Simulation summary

formula & space group & theory & result \\
\hline
Ir4Co6NiPtAl4 & Fmmm & GGA-PBEsol & mass per unit volume 12.45 g cm⁻³; mean distance to the closest neighbouring atom 2.553 Å; a 7.310 Å; unit-cell parameter b 7.419 Å; lattice parameter c 14.60 Å; average distance d$_{avg}$ from Ni to the 12 nearest atoms 2.600 Å \\
Cd$_{4}$Mg$_{2}$Se$_{2}$S$_{3}$Te & Cm, no. 8 & HSE & mass per unit volume 4.461 g cm⁻³; mean distance to the closest neighbouring atom 2.548 Å; a 22.07 Å; unit-cell parameter b 4.261 Å; lattice parameter c 7.392 Å; cell angle beta (conventional cell) 109.5 degrees \\